## Rh2Pt6Zn (P42/mnm)
r2SCAN results
Fermi-level DOS including spin-orbit effects: 1.01 per eV per atom
cohesive energy with SOC: 4.91 eV per atom

## K4PdO4 (I4/m)
r2SCAN results
ε1 at 633 nm: 5.5
imaginary part of the dielectric function at 633 nm: 4.5

## Sc2Rh3Pd3 (Pmmm)
r2SCAN results
electric field gradient Vzz at Sc: 0.35 ×10²¹ V/m²
quadrupole asymmetry parameter for scandium: 0.73
magnitude of CQ(Sc): 1.87 MHz
highest pure quadrupole resonance frequency of scandium: 0.379 MHz

## CaMgAuZn (F-43m)
r2SCAN results
Bader partial charge averaged over Ca sites: 1.34 e
Bader partial charge averaged over Mg sites: 1.48 e
Bader partial charge averaged over Au sites: -1.92 e
Bader partial charge averaged over Zn sites: -0.91 e